{"compound": "Ba2B3S6Br", "space_group": "R-3c", "method": "HSE06", "calculated min. direct gap [eV]": 4.05, "ρ [g/cm3]": 2.78, "formation energy ΔEcp relative to the most competing phases [meV/atom]": 17}
{"compound": "K2AuNbO4", "space_group": "#38", "method": "HSE06", "calculated min. direct gap [eV]": 3.35, "calculated band gap in the presence of spin-orbit coupling [eV]": 2.91}
{"compound": "BiBrF2", "space_group": "#164", "method": "HSE06", "calculated min. direct gap [eV]": 2.82}
{"compound": "BiThO3(IO3)", "space_group": "#61", "method": "HSE06", "calculated min. direct gap [eV]": 4.18}
{"compound": "CrSeI", "space_group": "#59", "method": "HSE06", "calculated min. direct gap [eV]": 1.06}
{"compound": "B2 cesium iodide", "method": "r²SCAN+rVV10", "calculated min. direct gap [eV]": 4.61, "experiment": "band gap 6.3 eV (B2 (CsCl-type))"}
{"compound": "ThTiBr8", "space_group": "#82", "method": "HSE06", "calculated min. direct gap [eV]": 2.60}
{"compound": "AgHg3Te3I", "space_group": "#8", "method": "HSE06+D3", "calculated min. direct gap [eV]": 0.52, "ρ [g/cm3]": 7.53, "formation energy ΔEcp relative to the most competing phases [meV/atom]": 28}
{"compound": "FrPb2Ta3O10", "space_group": "#38", "method": "HSE06", "calculated min. direct gap [eV]": 4.54}
{"compound": "KCu2TaS4", "space_group": "#40", "method": "HSE06", "calculated min. direct gap [eV]": 3.04}
{"compound": "NaBaSeF", "space_group": "#129", "method": "HSE06", "calculated min. direct gap [eV]": 3.86}
{"compound": "CaZnNF", "space_group": "#129", "method": "HSE06", "calculated min. direct gap [eV]": 2.24, "ρ [g/cm3]": 4.47, "formation energy ΔEcp relative to the most competing phases [meV/atom]": 190}
{"compound": "kalsilite (KAlSiO4)", "space_group": "P63", "method": "HSE06", "calculated min. direct gap [eV]": 6.38, "ρ [g/cm3]": 2.58, "formation energy ΔEcp relative to the most competing phases [meV/atom]": -47, "experiment": "density 2.6 g/cm³ (kalsilite)"}
{"compound": "indium(I) iodide", "space_group": "#63", "method": "HSE06", "calculated min. direct gap [eV]": 1.60}
{"compound": "double perovskite Sr2LuBiO6", "method": "HSE06", "calculated min. direct gap [eV]": 3.90}
{"compound": "CsK2OI", "space_group": "#194", "method": "r²SCAN+rVV10", "calculated min. direct gap [eV]": 1.82}
{"compound": "Al2TeO6", "space_group": "#162", "method": "HSE06", "calculated min. direct gap [eV]": 3.78, "ρ [g/cm3]": 5.57, "formation energy ΔEcp relative to the most competing phases [meV/atom]": 93}
{"compound": "La2UO6", "space_group": "P-3m1", "method": "HSE06", "calculated min. direct gap [eV]": 3.32}
{"compound": "Mg2ThSiN4", "space_group": "#121", "method": "HSE06", "calculated min. direct gap [eV]": 3.78}
{"compound": "Ho2Ge2O7", "space_group": "Fd-3m", "method": "HSE06", "remark": "4f levels left out", "calculated min. direct gap [eV]": 5.39}
{"compound": "Ba2PbZrO6", "space_group": "#155", "method": "HSE06", "calculated min. direct gap [eV]": 2.73, "calculated band gap in the presence of spin-orbit coupling [eV]": 2.71}
{"compound": "K2LiBAs2", "space_group": "#71", "method": "r²SCAN+rVV10", "calculated min. direct gap [eV]": 0.97}
{"compound": "Mn3NbO6", "space_group": "P1", "method": "HSE06", "calculated min. direct gap [eV]": 1.77}
{"compound": "NO2Cl", "space_group": "P21", "method": "HSE06", "calculated min. direct gap [eV]": 4.77}
{"compound": "KClF2", "space_group": "#123", "method": "HSE06", "calculated min. direct gap [eV]": 4.56, "ρ [g/cm3]": 2.29, "formation energy ΔEcp relative to the most competing phases [meV/atom]": 56}
{"compound": "zirconium oxysulfate", "space_group": "#119", "method": "HSE06", "calculated min. direct gap [eV]": 5.31}
{"compound": "LaTeCl", "space_group": "Pnma", "method": "r²SCAN+rVV10", "calculated min. direct gap [eV]": 1.18}
{"compound": "sodium metaborate", "space_group": "#36", "method": "HSE06", "calculated min. direct gap [eV]": 6.15}
{"compound": "NaSb3O4I2", "space_group": "#38", "method": "HSE06", "calculated min. direct gap [eV]": 2.68}
{"compound": "Cs2LiPdI5", "space_group": "#123", "method": "r²SCAN+rVV10", "calculated min. direct gap [eV]": 1.27}
{"compound": "LiCaAlN2", "space_group": "#14", "method": "HSE06", "calculated min. direct gap [eV]": 4.04}
{"compound": "Mg2TaN3", "space_group": "#44", "method": "HSE06", "calculated min. direct gap [eV]": 2.64}